First-principles data

Within r2SCAN on r2SCAN+rVV10 geometries, a surface Ti atom (bonded to 5 O, and to I of the adsorbate; 0.8 Å below the adsorbate-free surface's top heavy atom) beside reacted SiH2I2 (split into H2ISi (on O and Ti) and I (on Ti)) on clean anatase TiO2(101) (areal coverage of 0.86 per square nanometer) (remark: other products may be lower; less sure, as electrons probably drifted into a level that the hole pulls down) is found to have a Bader charge of Ti with the core hole (hole charge included) of 2.04 e.